CdSnGeAsP [P1] | HSE (remark: without spin-orbit coupling) | calculated energy band gap 0.1 eV